| Crystal | Symmetry | Case | Theory | Remark | Result |
|---|---|---|---|---|---|
| pristine β-Ga₂O₃(010) | - | surface Ga atom (bonded to 3 O, and to C of the adsorbate; 0.1 Å above the adsorbate-free surface's top heavy atom) beside reacted AlMe2Cl (split into CH3AlCl (on Ga and O) and CH3 (on Ga)), 0.73 nm⁻² coverage | r²SCAN ΔSCF on r²SCAN+rVV10 geometries | its lab check passed, but had no case like this; the surface is metastable, as it has a lower form; its calibration, in a metal, may not carry over; other products may be lower | Ga 2p3/2 binding energy (referenced to the vacuum level of the adsorbate-free surface, calibrated to one measured line) 1122.84 eV |
| amorphous In-Ga oxide (In:Ga = 1:1) | - | 12 O atoms (those within 4 Å of the defect) at an O vacancy (charge +2; the missing O was bonded to 3 In and 1 Ga; nearest metals In at 2.4 Å, In at 2.4 Å, Ga at 2.5 Å, In at 2.6 Å and Ga at 3.1 Å) | r²SCAN | not checked against measurements; a learned potential made the glass; includes a lasting rearrangement of the glass; without the cell's charged background, about 0.2 eV higher per unit of positive charge | mean O 1s binding energy shift in the initial-state approximation, relative to the same atoms without the defect 0.21 eV |
| amorphous In-Ga-Zn oxide (In:Ga:Zn = 4:1:1) | - | O atom (neighbours Ga at 1.80 Å (which has 4 O), Ga at 1.91 Å (5 O), In at 2.08 Å (5 O)), defect-free, quenched sample 6 | r²SCAN | not checked against measurements; a learned potential made the glass | initial-state oxygen 1s core-electron binding energy minus its mean value in the film without defects 0.11 eV |
| cubic Y2O3 | Ia-3 | Ca on Y's site next to interstitial H, charge -1, spin 1/2, on the Y site with 6 O at a mean 2.28 Å, about C1 symmetry, nucleus: O with 4 Y at 2.26 to 2.31 Å and 1 H at 2.50 Å, 2.5 Å from the atom with the most spin | HSE06 | this charge is never the stable one | Np↑ − Np↓ in the atom's PAW sphere 0.044 electrons |